Computed values

We ran r2SCAN on Si on N's site in wurtzite GaN (space group P63mc) and found that its Si–Ga nearest-neighbour bond length for charge 0 is 2.20 Å, its Δr(Si) from the lattice site, q = 0 is 0.07 Å, its Si–Ga nearest-neighbour bond length for charge -1 is 2.16 Å and its Δr(Si) from the lattice site, q = -1 is 0.04 Å.